Formula, Case, Functional, Remark, "Log10 of the backward rate constant in s⁻¹ (300 °C, per site at unit coverages)"
the reaction SiH3CH3* → SiH2CH3* + H* on Si-terminated tetragonal MoSi2(112) precovered with 1.8 C6H6 per nm², 1.65 nm² cell, harmonic transition-state theory on RPBE//rev-vdW-DF2, an adsorbed state may be short-lived, 2.7